Computed values

| crystal | theory | remark | Kubo-Greenwood resistivity at 300 K [uOhm cm] |
|---|---|---|---|
| amorphous Ni63Ir28P9 | DFT (r2SCAN) | a learned potential made the glass; some cells are partly ordered | 99.5 |
| amorphous W52Ta26Si15P7 | DFT (r2SCAN) | a learned potential made the glass | 182 |
| amorphous W60Ir40 | DFT (r2SCAN) | a learned potential made the glass | 158 |
| amorphous W64N36 | DFT (r2SCAN) | a learned potential made the glass | 239 |
| amorphous W51Y20Pd17Al12 | DFT (r2SCAN) | a learned potential made the glass; the alloy has partly unmixed | 195 |
| amorphous Ta67N33 | DFT (r2SCAN) | a learned potential made the glass; some cells are partly ordered | 222 |
| amorphous W50B40N10 | DFT (r2SCAN) | a learned potential made the glass | 197 |
| amorphous Al90Y10 | DFT (r2SCAN) | a learned potential made the glass; some cells are partly ordered | 55.9 |
| amorphous W68Al14B12Zr6 | DFT (r2SCAN) | a learned potential made the glass | 178 |
| amorphous Ni55Ir18P18Ta9 | DFT (r2SCAN) | a learned potential made the glass | 164 |
| amorphous Zr54Ni46 | DFT (r2SCAN) | a learned potential made the glass | 173 |
| amorphous Ni50B25W17Ta8 | DFT (r2SCAN) | a learned potential made the glass | 169 |
| amorphous Ti58Ca24La12W6 | DFT (r2SCAN) | a learned potential made the glass; the alloy has partly unmixed | 203 |
| amorphous Ni66Hf28Si6 | DFT (r2SCAN) | a learned potential made the glass | 167 |
| amorphous Ni54Ti27Zr19 | DFT (r2SCAN) | a learned potential made the glass | 187 |
| amorphous Ti60Ca40 | DFT (r2SCAN) | a learned potential made the glass; the alloy has partly unmixed | 198 |